DFT-r2SCAN gives TiNbMn₄Sb₂ in P4/mmm, No. 123 a net spin moment of 1.38 μ_B/atom.
DFT-r2SCAN predicts that Co₄Ni₈Zn₃Ga in P4/mmm, No. 123 has a net spin moment of 0.00 μ_B/atom.
DFT-r2SCAN predicts that SrPd₂Ge₄ in C2/m, No. 12 has a net spin moment of 0.00 μ_B/atom.
DFT-r2SCAN predicts that zirconium(IV) nitride (Zr₃N₄) in R-3m, No. 166 has a net spin moment of 0.00 μ_B/atom.
DFT-r2SCAN gives Co₂RhSi in P-3m1, No. 164 a net spin moment of 0.00 μ_B/atom.
DFT-r2SCAN predicts that epsilon-iron monosilicide (remark: the magnetic order is undecided) has a net spin moment of 0.00 μ_B/atom. Measurements on FeSi (phase not stated) find a saturation moment per atom of 0.1 μB (5 K, disordered alloy, per Fe atom, magnetisation measurements).
DFT-r2SCAN predicts that Ti₂O₃(SO₄) in Cccm, No. 66 has a net spin moment of 0.00 μ_B/atom.
DFT-r2SCAN gives Ti₅NiN in C2/m, No. 12 a net spin moment of 0.00 μ_B/atom.